crystal  symmetry  system  method  remark  result
clean Ru(0001) surface  -  band of the Al-C stretch of CH3 bonded to Al (one mode per cell) at the reacting site after the step AlMe2(OiPr) → AlMe(OiPr)* + Me*, 1.0 nm² cell  rev-vdW-DF2  such values missed their lab check in r2SCAN+rVV10; the product may have lower forms  harmonic wavenumber 629 cm-1
MgO  Fm-3m  Li on Mg's site next to Ti on Mg's site, charge 0, spin 1/2, about Cs symmetry, nucleus: O with 1 Ti at 1.97 Å, 4 Mg at 2.08 to 2.18 Å and 1 Li at 2.24 Å, 1.97 Å from the atom with the most spin  r2SCAN on HSE06 geometries  in a test radical the isotropic part was over 25% off the all-electron value  isotropic hyperfine interaction with the oxygen-17 nucleus 3.81 MHz; A_dip(¹⁷O) (A∥ = A_iso + 2A_dip) -0.27 MHz
amorphous InGaZnO4 surface with an OH density of 6.9 nm⁻²  -  reaction O-SiHCl2* + H2O → O-SiHCl(OH)* + HCl (co-reactant's ligand exchange; following O-H* + SiHCl3 → O-SiHCl2* + HCl; the grafted Si is bonded to one O of the surface), 1.16 nm² cell  transition-state theory on rev-vdW-DF2//r2SCAN+rVV10  r2SCAN+rVV10 missed its lab check on barriers; a higher saddle may lie on the way; a lower path may exist; one patch of a glass that a learned potential made  log rate (base 10, s⁻¹ per free site) with the gas at 1 Torr as the initial state, at 100 °C -6.0; log rate (base 10, s⁻¹ per free site) with the gas at 1 Torr as the initial state, at 200 °C -4.5; log rate (base 10, s⁻¹ per free site) with the gas at 1 Torr as the initial state, at 300 °C -3.6; log rate (base 10, s⁻¹ per free site) with the gas at 1 Torr as the initial state, at 400 °C -2.9; log10[k(100 °C)/s⁻¹], starting from the adsorbed state -3.8; log10[k(200 °C)/s⁻¹], starting from the adsorbed state -0.5
(2×1)-reconstructed Si0.5Ge0.5(100) with each dimer atom capped by a single Cl  -  C atom (in C2H5; bonded to 3 H and C) of reacted AlEt3 (split into C4H10AlCl (with Cl from the slab, with no bond to the surface) and C2H5 (on Si)), coverage 0.82 per nm²  PBEsol ΔSCF on r2SCAN+rVV10 geometries  not checked against measurements; one random arrangement of the alloy; other products may be lower  C 1s CLS (zero at C attached to 3 H and C in gas-phase AlEt3) -0.72 eV
amorphous SiO2 surface with an OH density of 4.1 nm⁻²  -  etch step (*O)3Si(OH) + HF(g) + NH3(g) → (*O)3SiF + H2O(g) + NH3(g) (HF replacing OH, with NH3 as the proton's relay), at a site where one Si atom starts bonded to O at 1.59, O at 1.61, O at 1.64, O at 1.65 Å, 1.45 nm² cell  r2SCAN+rVV10  not checked against measurements; a proton is already shared or passed in the adsorbed state; one patch of a glass that a learned potential made; one site of one small amorphous model; the surface is metastable, as it has a lower form  E_coads of both molecules before reaction (negative if bound) -1.83 eV
WC  P-6m2  interstitial P, most stable site, P taken from PH3 with release of H2  PBEsol on rescaled r2SCAN geometries  not checked against measurements; the small cell strains the interstitial, raising its energy  E_sol (no ZPE) 5.80 eV; ΔE_sol (with r2SCAN ZPE correction) 5.65 eV
Si3N4/GaN stack with interfaces on the polar GaN faces  -  Si dangling bond (backed by three N) (charge -1; 5.2 Å into the amorphous Si3N4 from the interface at the N face (000-1) of GaN; nearest its centre are Si at 0.0 Å, N at 1.8 Å and N at 1.8 Å) in a stack  PBEsol on HSE06 geometries  atoms' shifts narrowly missed their lab check; one small model of the interface  initial-state Si 2p XPS shift produced by the defect at a single atomic site 3.5 Å from its center -0.43 eV; initial-state N 1s XPS shift produced by the defect at a single atomic site 3.6 Å from its center -0.40 eV
O vacancy with 2 N in place of 2 O beside it near the interface of amorphous Al2O3 on β-Ga2O3(-201)  -  1.1 Å into the β-Ga2O3 from interface 1  hybrid DFT (HSE06)  one site in one model; involves a charge at which two N have bonded as N2 or its anion; the defect moves or rebonds away from this site; includes a wider rearrangement of the stack; a broken-symmetry spin state; this method missed its lab check  ε(+6/+2) above the β-Ga2O3 valence band maximum 1.81 eV; ε(+4/+2) above the β-Ga2O3 valence band maximum 1.83 eV
α-Ti  P63/mmc  Pt migration by the vacancy mechanism, path: the lowest for long-range travel within one plane, on Ti's site, paired with a vacancy of Ti  DFT (PBEsol)  -  migration energy barrier 0.92 eV
CHCCHC* dissociation to CCHCC* + H* at the (100) surface of iridium  -  -  RPBE//rev-vdW-DF2  -  forward barrier E_a,fwd, referenced to the adsorbed reactant 1.11 eV
HfZrO4 (HZO)  Pc, no. 7  yttrium–aluminum complex (Y(Hf)–Al(Hf)), polar orthorhombic phase, Hf and Zr in alternate (001) planes, charge -1, spin 1/2, about C1 symmetry, nucleus: Al with 6 O at 1.90 to 2.01 Å, part of the defect, 1.9 Å from the atom with the most spin  PBEsol on HSE06 geometries  this charge is never the stable one  quadrupole coupling constant C_Q(²⁷Al) -4.39 MHz; atomic spin population (Voronoi partitioning) -0.007 electrons
vacant O site near the boundary between HfO2/SiO2 and a Si0.75Ge0.25(001) layer constrained to the in-plane Si lattice constant  -  1.3 Å into the amorphous SiO2 from interface 1, the upper (001) face of Si0.75Ge0.25 against SiO2, at a site bonded to 2 Si  TASK  one site in one model; not converged with the cell's size; the same calculation in HSE06 missed its lab check  effective electron correlation energy, U_eff, of the defect in charge state +1 -1.31 eV